DFT results

Compound & System & Theory & Energy of the next electron configuration found above the lowest (1.5 Å apart) [eV] & Energy of the next electron configuration found above the lowest (1.6 Å apart) [eV] & Energy of the next electron configuration found above the lowest (1.8 Å apart) [eV] & Energy of the next electron configuration found above the lowest (2.2 Å apart) [eV] \\
\hline
isolated neutral Si–La diatomic system & lowest of the calculated electronic states & scalar-relativistic r2SCAN & 0.25 & 0.45 & 0.86 & 0.78 \\